Simulation summary

Compound  System  Method  Remark  E_a,des of the gaseous product at 250 °C (Arrhenius) [eV]  250 °C desorption rate constant of the gaseous product, as log10(k/s⁻¹)
methylated amorphous SiO2 (a model of SiOCH), with 2.8 Si-CH3 and 1.4 OH per nm²  reaction O-H* + Ru(EtCp)2 → O-Ru(EtCp)* + EtCpH (Ru(EtCp)2 = bis(ethylcyclopentadienyl)ruthenium) at a full inhibitor layer of benzoic acid (bound by PhCOOH + OH* → C7H5O2* + H2O; 0.7 per nm²), 1.45 nm² cell, gas at 10 Pa  transition-state theory on optB88-vdW//r2SCAN+rVV10  not checked against measurements; one patch of a glass that a learned potential made; the separated products may be too high; the slab may have a lower form; with estimated vibrations  1.37  6.0